Computed values

| formula | symmetry | case | theory | remark | Seebeck coefficient S at T = 900 K and doping concentration 1e+18 cm⁻³ [μV K⁻¹] | Seebeck coefficient S at T = 900 K and doping concentration 1e+19 cm⁻³ [μV K⁻¹] | Seebeck coefficient S at T = 900 K and doping concentration 1e+20 cm⁻³ [μV K⁻¹] | Seebeck coefficient S at T = 900 K and doping concentration 1e+21 cm⁻³ [μV K⁻¹] |
|---|---|---|---|---|---|---|---|---|
| SrGa2O(BO3)2 | R32, no. 155 | free holes | HSE06 + spin-orbit coupling | The holes are so heavy that they may hop rather than move in bands, which the calculation assumes | 855 | 657 | 458 | 257 |